Simulation summary

LDA predicts that Pb<sub>2</sub>Sn<sub>2</sub>Ir (Pnc2, No. 30) (remark: doubtful: it includes the strain energy of another functional's geometry) has a mixing enthalpy with respect to P4/nbm IrSn<sub>4</sub> and P4/nbm IrPb<sub>4</sub> of 13.68 meV per atom.